At the ωB97M-V//ωB97X-D3(BJ) level, gaseous Y(EtCp)3 (name: tris(ethylcyclopentadienyl)yttrium) (remark: more diffuse functions might bind the anion more) shows an Y 4d weight in the excess-electron MO of the relaxed anion of 52 %, a C 2p weight in the excess-electron MO of the relaxed anion of 18 %, an Y 5s weight in the excess-electron MO of the relaxed anion of 17 %, a fraction of the relaxed anion's excess-electron orbital outside the occupied free-atom shells of 12 % and an RMS radius of the excess-electron orbital in the relaxed anion of 2.3 angstrom.